Calculated properties

* interstitial H in amorphous In-W oxide (In:W = 14:1), 156-atom sample no. 5: DFT-r2SCAN (remark: a learned potential made the glass; not checked against measurements) mean energy over all O sites, relative to the most stable form found (charge +1) 0.94 eV, standard deviation of the energy over all O sites (charge +1) 0.36 eV
* H interstitial in an amorphous In-Si mixed oxide (In:Si = 14:1 by moles of metal), 152-atom sample no. 3: DFT-r2SCAN (remark: a learned potential made the glass; not checked against measurements) mean energy over all O sites, relative to the most stable form found (charge +1) 0.87 eV, standard deviation of the energy over all O sites (charge +1) 0.43 eV